Simulation summary

DFT (r2SCAN) gives orthorhombic Sc5HfAl2 (Pbam) a volume scaling exponent of the magnetic moment of 1.76 and a bulk modulus (K) of 69.5 GPa.
r2SCAN+rVV10 gives monoclinic La6TeSe3S2 (C2/m) an ε″ (interband, 0.5 eV) of 50, an ε″ (interband, 0.75 eV) of 16, an ε″ (interband, 1 eV) of 7.0, an ε″ (interband, 1.25 eV) of 4.1, an ε″ (interband, 1.5 eV) of 3.1 and an ε″ (interband, 2 eV) of 2.3.
r2SCAN+U gives cubic Ra2MnWO6 (Fm-3m) a mean Bader effective charge QB of Ra of 1.64 e, a mean Bader effective charge QB of Mn of 1.56 e, a mean Bader effective charge QB of W of 3.14 e and a mean Bader effective charge QB of O of -1.33 e.
r2SCAN+rVV10 predicts that orthorhombic potassium tetrachlorogallate (Pnna) has a mean Bader effective charge QB of K of 0.87 e, a mean Bader effective charge QB of Ga of 1.66 e and a mean Bader effective charge QB of Cl of -0.63 e.